| crystal | symmetry | method | electron effective mass [electron masses] |
|---|---|---|---|
| CsSbTe₂ | #160 | r2SCAN | 0.16 |
| Ta₂K₃AsO₉ | #164 | MVS | 0.71 |
| Rb2InH5 | I4mm | PBEsol | 0.72 |
| K₆O₂Se | #162 | LDA | 0.34 |
| SiGeS₂Se₂ | #74 | rev-vdW-DF2 | 0.29 |
| BaSb₂O₆ (barium metaantimonate) | #55 | N12 | 0.30 |
| Ga₂MgSe₂Te₂ | #1 | r2SCAN | 0.21 |
| Ca3CdF4Cl4 | Pm | rVV10 | 0.62 |